Calculations on Zr2S2SeTe [Cm] (at 1 GPa) with LDA yield an average DOS within approximately ±0.2 eV of the Fermi level of 0.124 states/eV per atom.
With r2SCAN, we obtain for La2NiAl4Ge2 [I4/mmm] (-1.2% biaxial strain in the (100) plane) an average DOS within approximately ±0.2 eV of the Fermi level of 0.496 states/eV per atom, a strain energy E_s of 3.405 meV atom⁻¹ and a mean biaxial stress (tension positive) of -2.264 GPa.
With r2SCAN+rVV10, we obtain for HfV4Mo [Cmmm] (on the lattice of TiV4Mo) an average DOS within approximately ±0.2 eV of the Fermi level of 1.102 states/eV per atom.
With MS-B86bl, we obtain for Ta2Zn3Al3 [Pmmm] (on the lattice of Hf2Zn3Al3) an average DOS within approximately ±0.2 eV of the Fermi level of 0.361 states/eV per atom.
With SG4, we obtain for Hf2VGe2 [P4/mbm] an average DOS within approximately ±0.2 eV of the Fermi level of 0.528 states/eV per atom.
Calculations on IrRhGa4 [P4/mmm] with r2SCAN yield an average DOS within approximately ±0.2 eV of the Fermi level of 0.446 states/eV per atom.
With PBEsol, we obtain for BC2V6 [R-3] (+1% biaxial strain in the (0001) plane, other dimensions held) an average DOS within approximately ±0.2 eV of the Fermi level of 0.873 states/eV per atom, a strain energy E_s of 3.300 meV atom⁻¹ and a mean biaxial stress (tension positive) of 5.268 GPa.
With r2SCAN, we obtain for Ta8W [I4/mmm] an average DOS within approximately ±0.2 eV of the Fermi level of 1.139 states/eV per atom.
With rMS-RPBEl, we obtain for Ba2TlP2 [Cmc21] (remark: doubtful) an average DOS within approximately ±0.2 eV of the Fermi level of 0.290 states/eV per atom.
With PBEsol, we obtain for TiV5Mo2 [I4/mmm] an average DOS within approximately ±0.2 eV of the Fermi level of 1.542 states/eV per atom.
Calculations on GaIn2AlN4 [P4/mmm] (on the lattice of ScIn2AlN4) with r2SCAN yield an average DOS within approximately ±0.2 eV of the Fermi level of 0.102 states/eV per atom.
With PBEsol, we obtain for InAl2C [P63/mmc] an average DOS within approximately ±0.2 eV of the Fermi level of 0.135 states/eV per atom, a Hill shear modulus of 59.95 GPa, an E_VRH of 151.5 GPa, a C11 of 258.7 GPa, a C12 of 71.39 GPa and a C13 of 19.83 GPa.
Calculations on CdSn2Se3 [I4/mmm] with vdW-DF2 yield an average DOS within approximately ±0.2 eV of the Fermi level of 0.084 states/eV per atom.
With optB88-vdW, we obtain for TiSi3NbC5 [P3m1] (-0.5% uniaxial strain along [0001]) an average DOS within approximately ±0.2 eV of the Fermi level of 0.317 states/eV per atom.
Calculations on Ag6In2SnSb [P-6m2] with r2SCAN yield an average DOS within approximately ±0.2 eV of the Fermi level of 0.360 states/eV per atom.
Calculations on PdRu [P-3m1] with MS-PBEl yield an average DOS within approximately ±0.2 eV of the Fermi level of 1.283 states/eV per atom.
Calculations on Ge7C [Pmm2] (+3% biaxial strain in the (010) plane, other dimensions held) with GFN1-xTB (tight binding) yield an average DOS within approximately ±0.2 eV of the Fermi level of 0.065 states/eV per atom, a strain energy E_s of 18.45 meV atom⁻¹ and a mean biaxial stress (tension positive) of 4.344 GPa.
Calculations on BaLuCuAlO5 [P4mm] (on the lattice of BaLuCuFeO5) with LDA yield an average DOS within approximately ±0.2 eV of the Fermi level of 0.092 states/eV per atom.
Calculations on Co2NiPtAl4 [Pmm2] with LDA yield an average DOS within approximately ±0.2 eV of the Fermi level of 0.674 states/eV per atom, an electron spin polarization in an energy window around E_F of -0.70 % and a highest spin moment of any atom of 0.142 μB.
Calculations on Co3Ni2 [P4/mmm] (+2.25% biaxial strain in the (110) plane, other dimensions held) with HSE03 yield an average DOS within approximately ±0.2 eV of the Fermi level of 0.492 states/eV per atom, an electron spin polarization in an energy window around E_F of -54.25 % and a highest spin moment of any atom of 2.148 μB.
With r2SCAN, we obtain for MnFe3Co3Pt [Pmm2] (+0.8% biaxial strain in the (010) plane) an average DOS within approximately ±0.2 eV of the Fermi level of 0.564 states/eV per atom, an electron spin polarization in an energy window around E_F of -52.70 %, a highest spin moment of any atom of 3.450 μB, a strain energy E_s of 1.955 meV atom⁻¹ and a mean biaxial stress (tension positive) of 3.010 GPa.
Calculations on MnCo2Al3 [P4/mmm] with HSEsol yield an average DOS within approximately ±0.2 eV of the Fermi level of 0.202 states/eV per atom, an electron spin polarization in an energy window around E_F of 5.28 % and a highest spin moment of any atom of 4.145 μB.
Calculations on Fe4STe3 [P4mm] with TM yield an average DOS within approximately ±0.2 eV of the Fermi level of 0.673 states/eV per atom, an electron spin polarization in an energy window around E_F of 42.22 % and a highest spin moment of any atom of 2.111 μB.
Calculations on Pd4Cu5 [Immm] with HSE06 yield an average DOS within approximately ±0.2 eV of the Fermi level of 0.239 states/eV per atom.
With PBEsol+SOC, we obtain for La2PdCuSi4 [Amm2] an average DOS within approximately ±0.2 eV of the Fermi level of 0.312 states/eV per atom.
Calculations on TiFe2Cd [P4/mmm] with MS1 (remark: doubtful) yield an average DOS within approximately ±0.2 eV of the Fermi level of 0.591 states/eV per atom, a Fermi-surface average of v_F of 3.751 10⁵ m/s, an electron spin polarization in an energy window around E_F of -37.34 % and a highest spin moment of any atom of 2.278 μB.
Calculations on Ca2NdRuO6 [Fm-3m] (on the lattice of Ba2NdRuO6) with PBEsol (remark: doubtful) yield an average DOS within approximately ±0.2 eV of the Fermi level of 1.022 states/eV per atom, an electron spin polarization in an energy window around E_F of 65.00 % and a highest spin moment of any atom of 2.256 μB.
Calculations on V2CO [P63/mmc] with HISS yield an average DOS within approximately ±0.2 eV of the Fermi level of 0.286 states/eV per atom.
With BEEF-vdW, we obtain for Ti2CrSi6 [C222] (on the lattice of V2CrSi6) an average DOS within approximately ±0.2 eV of the Fermi level of 0.343 states/eV per atom.
With r2SCAN, we obtain for CdZn2BiSb [P-3m1] an average DOS within approximately ±0.2 eV of the Fermi level of 0.284 states/eV per atom.
With LDA (VWN), we obtain for Cr3Si-type Mo3Pt (at 10 GPa) an average DOS within approximately ±0.2 eV of the Fermi level of 0.997 states/eV per atom.
With PBEsol, we obtain for Sc2Pd4ZnIn [R-3m] an average DOS within approximately ±0.2 eV of the Fermi level of 0.539 states/eV per atom.